Computed values

## Bi₃₁NiO₃₂Se₁₆ (space group P4mm)
HSE06 results
computed electronic band gap: 0.82 eV

## Pd₃₂N (space group P4̄3m), treated as non-magnetic
r2SCAN results
computed electronic band gap: 0.00 eV

## Ba₆NpO₈ (space group Fm3̄m)
HSE06 results
computed electronic band gap: 2.54 eV

## Zn₄Cr₃Sb(P₂O₇)₄ (space group P1)
HSE06 results
computed electronic band gap: 2.40 eV

## Sr2NiRh (space group Amm2)
r2SCAN results
computed electronic band gap: 0.00 eV

## YHf5N4 (space group C2/m)
r²SCANh results
computed electronic band gap: 0.00 eV

## Sc₃Cd₂In (space group P3̄m1)
r²SCAN+rVV10 results
computed electronic band gap: 0.00 eV

## Bi₁₆Sn₁₅WO₅₆ (space group P1̄)
HSE06 results
computed electronic band gap: 1.04 eV

## double perovskite strontium aluminum tantalate
r²SCAN+rVV10 results
computed electronic band gap: 4.18 eV

## MgV₂Ru₃ (space group P4/mmm)
r²SCAN+rVV10 results
computed electronic band gap: 0.00 eV

## aluminium monoselenide (space group R3m), start: r²SCAN
GW (G0W0 from r²SCAN) results
computed electronic band gap: 3.07 eV

## ordered Ba₂Sn₀.₈₇₅Si₀.₁₂₅S₄ (space group P1)
DD-r²SCANH with spin-orbit coupling results
computed electronic band gap: 3.73 eV

## V₅Ge₃B (space group P6₃/mcm), treated as non-magnetic
r2SCAN results
computed electronic band gap: 0.00 eV

## Sr₂GdMoO₆ (space group P2₁/c)
r²SCAN+U results
computed electronic band gap: 1.20 eV

## Ti15ReS32 (space group Cm)
HSE06 results
computed electronic band gap: 0.50 eV

## La2ReO5 (space group I4/m)
HSE06 results
computed electronic band gap: 2.12 eV

## Cd₈Be₈O₁₅Se (space group C2)
r²SCANh results
computed electronic band gap: 1.93 eV

## zirconium triselenide (space group P2₁/m)
HSE06 results
computed electronic band gap: 1.04 eV
expt.: optical gap = 1.2 eV (ZrSe3 type, optical absorption)

## MoCrC (space group P2₁/c), treated as non-magnetic
r2SCAN results
computed electronic band gap: 0.00 eV

## Ga₂SiTe (space group I4̄2d)
DD-r²SCANH with spin-orbit coupling results
computed electronic band gap: 1.28 eV

## pilsenite (Bi₄Te₃)
HSE06 results
computed electronic band gap: 0.00 eV

## ordered In₀.₇₅Ga₀.₂₅Sb (space group I4̄2m)
HSE06 results
computed electronic band gap: 0.43 eV

## WRu₇ (space group Fm3̄m)
r2SCAN results
computed electronic band gap: 0.00 eV

## Mg2VO3 (space group C2/m)
HSE06 results
computed electronic band gap: 3.38 eV

## AgMgGaTe3 (space group C2221)
G0W0 with spin-orbit coupling results
computed electronic band gap: 1.77 eV

## Rh₃S₈ (space group R3̄)
r2SCAN results
computed electronic band gap: 0.00 eV

## K₄(CO₃)₂·3H₂O (space group C2/c)
HSE06 results
computed electronic band gap: 6.06 eV

## Cd₈Zn₃AuTe₁₂ (space group P1)
r²SCAN+rVV10 results
computed electronic band gap: 0.00 eV

## TiVI₆ (space group P3̄1m)
r2SCAN results
computed electronic band gap: 0.63 eV

## Sc3O4Br (space group Cmcm)
evGW0 results
computed electronic band gap: 7.03 eV

## Y₇Ta₃O₁₈ (space group P1̄)
HSE06 results
computed electronic band gap: 4.55 eV

## HgCd7Te8 (space group F-43m)
r²SCAN+rVV10 results
computed electronic band gap: 0.85 eV